Ag2CdGeS2Se2 [Fmm2] by HSE06 hybrid DFT -> computed E_gap 1.18 eV
Cu₂Ga₂SeTe₃ [C2], -2.4% (001) biaxial strain by HSE06 hybrid DFT -> computed E_gap 1.36 eV